{"formula": "rearranged form of bare β-Ga2O3(010), then modified (O replaced by 2 Cl: 0.7 per nm²)", "case": "recoil ejection of Cl from the surface, Cl recoil perpendicular to and away from the surface, outermost site, 2 Cl–Ga surface bonds, cell area 1.37 nm², 0 K", "xc": "RPBE on r2SCAN geometries", "remark": "not checked against measurements", "vertical dissociation energy for removing a neutral chlorine atom at fixed geometry [eV]": 4.12}